Calculated properties

According to r²SCAN, NaSb2F7·H2O (space group P21/c) has a dNN(O–H) of 0.97 Å, a dNN(H–F) of 1.72 Å, a dNN(Sb–F) of 1.94 Å and a dNN(Na–F) of 2.28 Å.
At the r2SCAN+rVV10 level, monoclinic C16H14N2O6S2 (space group P21/c) shows a dNN(H–N) of 1.02 Å, a dNN(C–H) of 1.08 Å, a dNN(C–O) of 1.22 Å, a nearest-neighbour spacing d(C–C) of 1.33 Å and a dNN(O–S) of 1.43 Å.
At the r2SCAN+rVV10 level, orthorhombic Cl4 Cs1 Tl3 (space group Cmmm) shows a dNN(Tl–Cl) of 3.16 Å and a dNN(Cs–Cl) of 3.34 Å.
According to r²SCAN, tetragonal Ir2 Si2 Sr1 (space group P4/nmm) has a dNN(Ir–Si) of 2.43 Å and a dNN(Sr–Ir) of 3.20 Å.
At the r2SCAN+rVV10 level, monoclinic Br5 Ge1 Ra5 (space group C2/m) shows a dNN(Ra–Ge) of 3.29 Å and a dNN(Ra–Br) of 3.38 Å.
At the r²SCAN level, ZrVNi (space group Amm2) shows a dNN(V–Ni) of 2.40 Å, a nearest-neighbour spacing d(V–V) of 2.43 Å and a dNN(Zr–Ni) of 2.80 Å.
At the r2SCAN+U level, delafossite AgCoO2 (space group R-3m) shows a dNN(Co–O) of 1.91 Å and a dNN(Ag–O) of 2.10 Å.
According to r²SCAN, Sc4Ni2Pd (space group R-3m) has a dNN(Sc–Ni) of 2.69 Å and a dNN(Sc–Pd) of 2.79 Å.